Computed values

formula, space group, case, theory, remark, result
Ca2Ta4C5, P-3m1, He in an interstitial position, r²SCAN, -, single-atom helium binding energy in the host -1.26 eV; relaxation volume of one He interstitial 4.8 Å^3; change in total magnetic moment of the cell on adding one He atom 0.00 μB
AgAuSc2O4, P2/m, -, r2SCAN+rVV10, -, average volume per atom 13.6 Å³/atom
Co3WN4, Pmn21, (210) surface, PET-MAD, -, MLIP molecular adsorption energy of NH3 (MLIP-relaxed structures) -1.27 eV
W2NiPt3, C2/m, -, r²SCAN, the magnetic order is undecided, net spin moment 0.10 Bohr magnetons per atom